DFT results

crystal & space group & system & functional & remark & result \\
\hline
Y$_{2}$Se$_{3}$ & Fddd & fluorine dopant on a selenium site, Wyckoff position 32h (0.12, 0.37, 0.21) & r2SCAN+rVV10 with HSE06 band edges & - & ε(+/0) − E$_{v}$ 2.05 eV; donor ionization energy (+/0) 0.03 eV \\
(2$\bar{1}$$\bar{1}$9)-oriented CuAsO$_{3}$ surface & R$\bar{3}$ & terminated by O over Cu$_{2}$As$_{2}$O$_{4}$ & r2SCAN & - & scalar surface stress ½ Tr f (positive if tensile) 0.0 N/m \\
HgGeS & Pmmn & (001) surface, ending in GeS over GeS and, on the other side, ending in Hg over Hg & r2SCAN+rVV10 & - & mean surface excess energy per unit area 0.26 J m⁻²; azimuthally averaged mean surface stress (tensile > 0) 0.0 N/m \\
(001)-oriented Os$_{4}$NdB$_{4}$ surface & P4$_{2}$/n & terminated by Os$_{2}$B$_{2}$ over Nd & r2SCAN & - & γ$_{surf}$ 3.03 J m⁻² \\
(110)-oriented SnRb$_{2}$As$_{2}$ surface & Ibam & terminated by Rb over As, from the bulk band edges & HSE06 & - & valence band maximum below the vacuum level 2.51 eV \\
(001)-oriented weberite-type NbPr$_{3}$O$_{7}$ surface & - & terminated by a half-occupied layer of PrNb over 2 O, from the bulk band edges & r2SCAN & 4f levels left out & E$_{vac}$ − E$_{CBM}$ 2.30 eV \\
IrPTe & Pbca & selenium dopant on a phosphorus site & HSE06 & further charges may be stable & ε(+/0) − E$_{v}$ 1.39 eV; donor ionization energy (+/0) 0.13 eV \\
BiSbTe$_{3}$ & R3m & lead dopant on a bismuth site, growth conditions giving the lowest defect formation energy & r2SCAN+rVV10 with HSE06 band edges & - & E$_{form}$ (E$_{F}$ at midgap) -0.01 eV \\
sinoite (Si$_{2}$N$_{2}$O) & - & nitrogen vacancy defect complexed with an aluminum dopant on a silicon site & HSE06 & Al_Si–v_N can rearrange into a lower defect; shallow levels aren't counted & lowest stable charge state q$_{min}$ -2 e \\
(100)-oriented InBiBa$_{2}$S$_{5}$ surface & Cmc2$_{1}$ & terminated by InBiBa2S5 over InBiBa2S5, from the bulk band edges & r2SCAN+rVV10 & - & valence band maximum below the vacuum level 5.06 eV \\
(130)-oriented CuGd$_{2}$RbS$_{4}$ surface & Cmcm & terminated by a half-occupied layer of Cu over Rb, from the bulk band edges & r2SCAN & - & E$_{vac}$ − E$_{CBM}$ 2.98 eV \\
pyrite-type NiS$_{2}$ & Pa$\bar{3}$ & single Ni ↔ S site swap, charge: 0 & r2SCAN & - & site-exchange energy for two neighboring atoms 4.45 eV \\